Simulation summary

- the reaction Ru(CH2CHCHCH2)(CO)3* → Ru(CH2CHCHCH2)(CO)2* + CO* on Ru(0001) precovered with 10.1 O per nm², 1.59 nm² cell: harmonic transition-state theory on optB88-vdW//rev-vdW-DF2 (remark: the same calculation in rev-vdW-DF2 missed its lab check on clean surfaces' barriers; the barrier may be too high, as the path starts above the reactants' lowest state; the saddle has no imaginary mode on a rigid slab; may be too fast, as any rise to the separated fragments isn't counted) log10 of the reaction probability per collision from the gas (300 °C, if the layer doesn't block it) 0.0